Q: What does r²SCANh give for Pt$_{7}$Ir$_{2}$B in R3m?
A: The density is 20.57 g/cm^3.

Task: estimate the r²SCAN result for PbSCNCl in P$\bar{1}$.
Answer: calculated VBM–CBM gap 3.1 eV